Calculated properties

orthorhombic Be2PN3 (Imm2); r²SCAN; net magnetization 0.00 μB per atom
tetragonal CsAgCl2; HSEsol; net magnetization 0.00 μB per atom
Rb2NaOsO6 (Fmm2); r²SCAN; net magnetization 0.00 μB per atom
cubic CaAu (Pm-3m); GGA-PBE; net magnetization 0.00 μB per atom
TaF3 (P-1); r²SCAN+rVV10; net magnetization 0.00 μB per atom
monoclinic Ag2MgF6 (P21/c); r²SCAN; net magnetization 0.00 μB per atom
CaTm2O4 (Fd-3m); r²SCAN+rVV10 (remark: 4f moments left out); net magnetization 0.00 μB per atom
Sr2Cd3I10 (R-3m); HSE06+D3; net magnetization 0.00 μB per atom
triclinic SbAsP2Se6 (P1); vdW-DF-cx; net magnetization 0.00 μB per atom
BaN2 (I4/mmm); r²SCAN+rVV10; net magnetization 0.00 μB per atom
orthorhombic La2NBr3 (Ibam); r²SCAN+rVV10; net magnetization 0.00 μB per atom
double perovskite Ba2MnWO6 (Fm-3m); PBE+U; net magnetization 0.00 μB per atom
cubic ScIr3C (Pm-3m); r²SCAN; net magnetization 0.00 μB per atom
orthorhombic EuRhAs (Pnma); r²SCAN; net magnetization 0.00 μB per atom
orthorhombic Ca2VSbO6 (Cmc21); r²SCAN; net magnetization 0.00 μB per atom
rhombohedral Ba2NF (R-3m); HSE06; net magnetization 0.00 μB per atom